According to transition-state theory on RPBE with r²SCAN+rVV10's prefactor, a single Mo adatom on the Cu(111) surface whose outermost layer is one-quarter Bi (remark: not checked against measurements; the adatom is metastable, as it's lower once it enters or rearranges the surface; functionals disagree on its spin; the added element's arrangement is assumed) has a rate per path of hopping in the easiest direction (25 °C) of 28000 s⁻¹, a rate per path of hopping in the easiest direction (100 °C) of 1.1e+06 s⁻¹, a rate per path of hopping in the easiest direction (250 °C) of 6.9e+07 s⁻¹ and a rate per path of hopping in the easiest direction (400 °C) of 6.9e+08 s⁻¹.
According to transition-state theory on r²SCAN+rVV10, one Mo adatom on Mo(110) with substitutional Zn at x = 0.25 in the first atomic layer (remark: not checked against measurements; the added element's arrangement is assumed) has a rate per path of hopping in the easiest direction (25 °C) of 1.8e-10 s⁻¹, a rate per path of hopping in the easiest direction (100 °C) of 5.6e-06 s⁻¹, a rate per path of hopping in the easiest direction (250 °C) of 0.71 s⁻¹ and a rate per path of hopping in the easiest direction (400 °C) of 480 s⁻¹.
At the transition-state theory on RPBE with r²SCAN+rVV10's prefactor level, a single Mo adatom on a monolayer of Mo adopting the in-plane lattice of Ta(110) (remark: not checked against measurements; the added element's arrangement is assumed) shows a rate per path of hopping in the easiest direction (25 °C) of 33 s⁻¹, a rate per path of hopping in the easiest direction (100 °C) of 4600 s⁻¹, a rate per path of hopping in the easiest direction (250 °C) of 1.3e+06 s⁻¹ and a rate per path of hopping in the easiest direction (400 °C) of 2.8e+07 s⁻¹.
According to transition-state theory on PBEsol with r²SCAN+rVV10's prefactor, a single Mo adatom on the W(110) surface whose outermost layer is one-quarter Ni (remark: not checked against measurements; the added element's arrangement is assumed) has a rate per path of hopping in the easiest direction (25 °C) of 1.1e-09 s⁻¹, a rate per path of hopping in the easiest direction (100 °C) of 2.4e-05 s⁻¹, a rate per path of hopping in the easiest direction (250 °C) of 1.9 s⁻¹ and a rate per path of hopping in the easiest direction (400 °C) of 1000 s⁻¹.
According to transition-state theory on r²SCAN+rVV10, B/TiN(100) (single adatom, bare surface) (remark: this method missed its lab check on barriers) has a rate per path of hopping in the easiest direction (25 °C) of 7.9e-10 s⁻¹, a rate per path of hopping in the easiest direction (100 °C) of 1.9e-05 s⁻¹, a rate per path of hopping in the easiest direction (250 °C) of 2.0 s⁻¹ and a rate per path of hopping in the easiest direction (400 °C) of 1200 s⁻¹.
According to transition-state theory on r²SCAN+rVV10, a single Ru adatom on two layers of pseudomorphic Cu on Rh(111) (remark: not checked against measurements; the program warned about an electronic state; the slab's magnetism may be an artefact; the added element's arrangement is assumed; the prefactor is assumed, and may be tenfold off; only a scale, as the barrier is under 3 kT) has a rate per path of hopping in the easiest direction (25 °C) of 7.6e+11 s⁻¹, a rate per path of hopping in the easiest direction (100 °C) of 1.5e+12 s⁻¹, a rate per path of hopping in the easiest direction (250 °C) of 3.3e+12 s⁻¹ and a rate per path of hopping in the easiest direction (400 °C) of 5.5e+12 s⁻¹.
At the transition-state theory on PBEsol with r²SCAN+rVV10's prefactor level, a single Ag adatom on the Ir(111) surface (remark: the same calculation in r2SCAN+rVV10 missed its lab check on barriers) shows a rate per path of hopping in the easiest direction (25 °C) of 1.4e+10 s⁻¹ and a rate per path of hopping in the easiest direction (100 °C) of 3.6e+10 s⁻¹.
According to transition-state theory on PBEsol with r²SCAN+rVV10's prefactor, a single adatom of Cu on the Ru(0001) substrate capped with one pseudomorphic Mo layer (remark: not checked against measurements; the added element's arrangement is assumed; only a scale, as the barrier is under 3 kT) has a rate per path of hopping in the easiest direction (100 °C) of 1.1e+11 s⁻¹, a rate per path of hopping in the easiest direction (250 °C) of 2.5e+11 s⁻¹ and a rate per path of hopping in the easiest direction (400 °C) of 3.8e+11 s⁻¹.
According to transition-state theory on rev-vdW-DF2, a single Mg adatom on bare α-quartz SiO2(0001), closed by siloxane bridges (remark: the same calculation in r2SCAN+rVV10 missed its lab check on barriers; the prefactor is assumed, and may be tenfold off; only a scale, as the barrier is under 3 kT) has a rate per path of hopping in the easiest direction (25 °C) of 3.6e+12 s⁻¹, a rate per path of hopping in the easiest direction (100 °C) of 5e+12 s⁻¹, a rate per path of hopping in the easiest direction (250 °C) of 8e+12 s⁻¹ and a rate per path of hopping in the easiest direction (400 °C) of 1.1e+13 s⁻¹.
According to transition-state theory on r²SCAN+rVV10 with RPBE's prefactor, a single Ru adatom on Co(0001) with Sn in a quarter of its top layer (remark: not checked against measurements; the added element's arrangement is assumed) has a rate per path of hopping in the easiest direction (25 °C) of 0.25 s⁻¹, a rate per path of hopping in the easiest direction (100 °C) of 98 s⁻¹, a rate per path of hopping in the easiest direction (250 °C) of 88000 s⁻¹ and a rate per path of hopping in the easiest direction (400 °C) of 3.8e+06 s⁻¹.
According to transition-state theory on HSE06//r²SCAN+rVV10 with r²SCAN+rVV10's prefactor, a lone Ga adatom on pristine Si(100) (asymmetric dimers, p(2×2) periodicity) (remark: the same calculation in r2SCAN+rVV10 missed its lab check on barriers; may depend on the cell and k-mesh) has a rate per path of hopping in the easiest direction (25 °C) of 3.8e+06 s⁻¹, a rate per path of hopping in the easiest direction (100 °C) of 6.3e+07 s⁻¹, a rate per path of hopping in the easiest direction (250 °C) of 1.5e+09 s⁻¹ and a rate per path of hopping in the easiest direction (400 °C) of 8.9e+09 s⁻¹.
At the transition-state theory on r²SCAN+rVV10 with rev-vdW-DF2's prefactor level, a lone F adatom on the bare (001) facet of tetragonal W2N (isotypic with β-Mo2N) (remark: this method missed its lab check on barriers; the slab's magnetism may be an artefact; the surface is metastable, as it has a lower form) shows a rate per path of hopping in the easiest direction (25 °C) of 130 s⁻¹, a rate per path of hopping in the easiest direction (100 °C) of 16000 s⁻¹, a rate per path of hopping in the easiest direction (250 °C) of 4.2e+06 s⁻¹ and a rate per path of hopping in the easiest direction (400 °C) of 9.2e+07 s⁻¹.